Simulation summary

Conduction-band electrons in IrPTe (Pbca, No. 61) was studied in HSE06 with spin–orbit coupling, where its thermoelectric power at 300 K and a carrier density of 1e+18 cm⁻³ equals -476 μV/K, its thermoelectric power at 300 K and a carrier density of 1e+19 cm⁻³ equals -281 μV/K, its thermoelectric power at 300 K and a carrier density of 1e+20 cm⁻³ equals -112 μV/K and its thermoelectric power at 300 K and a carrier density of 1e+21 cm⁻³ equals -35 μV/K.
Within HSE06 with spin–orbit coupling, conduction-band electrons in ZnIn2SnAs4 (I-42m, No. 121) is found to have a thermoelectric power at 300 K and a carrier density of 1e+18 cm⁻³ of -112 μV/K and a thermoelectric power at 300 K and a carrier density of 1e+19 cm⁻³ of -36 μV/K.
Within r2SCAN with spin–orbit coupling, conduction-band electrons in Rb2Pd(NO2)2Cl2 (Cmce, No. 64) is found to have a thermoelectric power at 300 K and a carrier density of 1e+18 cm⁻³ of -712 μV/K, a thermoelectric power at 300 K and a carrier density of 1e+19 cm⁻³ of -514 μV/K, a thermoelectric power at 300 K and a carrier density of 1e+20 cm⁻³ of -316 μV/K and a thermoelectric power at 300 K and a carrier density of 1e+21 cm⁻³ of -125 μV/K.
Conduction-band electrons in Ba2TaO3N (Cmcm, No. 63) was studied in r2SCAN with spin–orbit coupling, where its thermoelectric power at 300 K and a carrier density of 1e+18 cm⁻³ equals -479 μV/K, its thermoelectric power at 300 K and a carrier density of 1e+19 cm⁻³ equals -281 μV/K and its thermoelectric power at 300 K and a carrier density of 1e+20 cm⁻³ equals -92 μV/K.
Within r2SCAN with spin–orbit coupling, conduction-band electrons in Bi2S3 (C2/m, No. 12) (remark: The undoped crystal's own electrons and holes change the coefficient by 10 μV/K or more up to 10¹⁸ per cm³ at 600 K and up to 10¹⁹ at 900 K, and the second set's often at heavier doping and lower temperature too. Those values hang on the gap, and on giving electrons and holes the same relaxation time. r2SCAN usually makes a gap too narrow. HSE06 gives these bands a gap of 0.62 eV) is found to have a thermoelectric power at 300 K and a carrier density of 1e+18 cm⁻³ of -342 μV/K, a thermoelectric power at 300 K and a carrier density of 1e+19 cm⁻³ of -162 μV/K and a thermoelectric power at 300 K and a carrier density of 1e+20 cm⁻³ of -55 μV/K.
Mobile holes (h⁺) in Al10Si2O19 (Pm, No. 6) was studied in HSE06 with spin–orbit coupling (remark: The holes are so heavy that they may hop rather than move in bands, which the calculation assumes), where its thermoelectric power at 300 K and a carrier density of 1e+18 cm⁻³ equals 774 μV/K, its thermoelectric power at 300 K and a carrier density of 1e+19 cm⁻³ equals 576 μV/K, its thermoelectric power at 300 K and a carrier density of 1e+20 cm⁻³ equals 377 μV/K and its thermoelectric power at 300 K and a carrier density of 1e+21 cm⁻³ equals 169 μV/K.
Holes in BaMgSiS4 (P21/m) was studied in r2SCAN with spin–orbit coupling, where its thermoelectric power at 300 K and a carrier density of 1e+18 cm⁻³ equals 611 μV/K, its thermoelectric power at 300 K and a carrier density of 1e+19 cm⁻³ equals 414 μV/K, its thermoelectric power at 300 K and a carrier density of 1e+20 cm⁻³ equals 224 μV/K and its thermoelectric power at 300 K and a carrier density of 1e+21 cm⁻³ equals 62 μV/K.
Within r2SCAN with spin–orbit coupling, holes in Na2AgAs (Cmcm) (remark: The undoped crystal's own electrons and holes change the coefficient by 10 μV/K or more up to 10¹⁸ per cm³ at 900 K, and the second set's often at heavier doping and lower temperature too. Those values hang on the gap, and on giving electrons and holes the same relaxation time. r2SCAN usually makes a gap too narrow. HSE06 gives these bands a gap of 1.22 eV) is found to have a thermoelectric power at 300 K and a carrier density of 1e+18 cm⁻³ of 549 μV/K, a thermoelectric power at 300 K and a carrier density of 1e+19 cm⁻³ of 356 μV/K, a thermoelectric power at 300 K and a carrier density of 1e+20 cm⁻³ of 185 μV/K and a thermoelectric power at 300 K and a carrier density of 1e+21 cm⁻³ of 49 μV/K.
Mobile holes (h⁺) in Sr2AgCuO4 (P4/mmm, No. 123) was studied in r2SCAN with spin–orbit coupling (remark: The undoped crystal's own electrons and holes change the coefficient by 10 μV/K or more up to 10²¹ per cm³ at 300 K, up to 10²¹ at 600 K and up to 10²¹ at 900 K, and the second set's often at heavier doping and lower temperature too. Those values hang on the overlap, and on giving electrons and holes the same relaxation time. r2SCAN can close a real gap. HSE06 gives these bands no gap), where its thermoelectric power at 300 K and a carrier density of 1e+18 cm⁻³ equals 7 μV/K, its thermoelectric power at 300 K and a carrier density of 1e+19 cm⁻³ equals 7 μV/K, its thermoelectric power at 300 K and a carrier density of 1e+20 cm⁻³ equals 6 μV/K and its thermoelectric power at 300 K and a carrier density of 1e+21 cm⁻³ equals 5 μV/K.
Conduction-band electrons in InGeTe3 (R-3, No. 148) was studied in r2SCAN with spin–orbit coupling (remark: The undoped crystal's own electrons and holes change the coefficient by 10 μV/K or more up to 10¹⁹ per cm³ at 900 K, and the second set's often at heavier doping and lower temperature too. Those values hang on the gap, and on giving electrons and holes the same relaxation time. r2SCAN usually makes a gap too narrow. HSE06 gives these bands a gap of 0.95 eV), where its thermoelectric power at 300 K and a carrier density of 1e+18 cm⁻³ equals -490 μV/K, its thermoelectric power at 300 K and a carrier density of 1e+19 cm⁻³ equals -301 μV/K, its thermoelectric power at 300 K and a carrier density of 1e+20 cm⁻³ equals -141 μV/K and its thermoelectric power at 300 K and a carrier density of 1e+21 cm⁻³ equals -31 μV/K.
Conduction-band electrons in Ag2SnSeS2 (Cmc21, No. 36) was studied in r2SCAN with spin–orbit coupling (remark: The undoped crystal's own electrons and holes change the coefficient by 10 μV/K or more up to 10¹⁸ per cm³ at 600 K and up to 10¹⁹ at 900 K, and the second set's often at heavier doping and lower temperature too. Those values hang on the gap, and on giving electrons and holes the same relaxation time. r2SCAN usually makes a gap too narrow. HSE06 gives these bands a gap of 1.04 eV), where its thermoelectric power at 300 K and a carrier density of 1e+18 cm⁻³ equals -210 μV/K, its thermoelectric power at 300 K and a carrier density of 1e+19 cm⁻³ equals -75 μV/K and its thermoelectric power at 300 K and a carrier density of 1e+20 cm⁻³ equals -25 μV/K.
Within HSE06 with spin–orbit coupling, conduction-band electrons in Rb2HgO2 (I4/mmm, No. 139) is found to have a thermoelectric power at 300 K and a carrier density of 1e+18 cm⁻³ of -630 μV/K, a thermoelectric power at 300 K and a carrier density of 1e+19 cm⁻³ of -432 μV/K, a thermoelectric power at 300 K and a carrier density of 1e+20 cm⁻³ of -239 μV/K and a thermoelectric power at 300 K and a carrier density of 1e+21 cm⁻³ of -72 μV/K.
Within HSE06 with spin–orbit coupling, mobile holes (h⁺) in YBi(PO4)2 (I-4m2, No. 119) is found to have a thermoelectric power at 300 K and a carrier density of 1e+18 cm⁻³ of 590 μV/K, a thermoelectric power at 300 K and a carrier density of 1e+19 cm⁻³ of 393 μV/K, a thermoelectric power at 300 K and a carrier density of 1e+20 cm⁻³ of 206 μV/K and a thermoelectric power at 300 K and a carrier density of 1e+21 cm⁻³ of 57 μV/K.
Within r2SCAN with spin–orbit coupling, conduction-band electrons in MgGeO3 (P21/m, No. 11) is found to have a thermoelectric power at 300 K and a carrier density of 1e+18 cm⁻³ of -374 μV/K, a thermoelectric power at 300 K and a carrier density of 1e+19 cm⁻³ of -186 μV/K and a thermoelectric power at 300 K and a carrier density of 1e+20 cm⁻³ of -56 μV/K.
Within HSE06 with spin–orbit coupling, mobile holes (h⁺) in RhGa3 (P42/mnm, No. 136) is found to have a thermoelectric power at 300 K and a carrier density of 1e+18 cm⁻³ of 8 μV/K, a thermoelectric power at 300 K and a carrier density of 1e+19 cm⁻³ of 8 μV/K, a thermoelectric power at 300 K and a carrier density of 1e+20 cm⁻³ of 10 μV/K and a thermoelectric power at 300 K and a carrier density of 1e+21 cm⁻³ of 11 μV/K.
Within HSE06 with spin–orbit coupling, conduction-band electrons in hexagonal RhB is found to have a thermoelectric power at 300 K and a carrier density of 1e+18 cm⁻³ of 0 μV/K, a thermoelectric power at 300 K and a carrier density of 1e+19 cm⁻³ of 0 μV/K, a thermoelectric power at 300 K and a carrier density of 1e+20 cm⁻³ of 0 μV/K and a thermoelectric power at 300 K and a carrier density of 1e+21 cm⁻³ of 0 μV/K.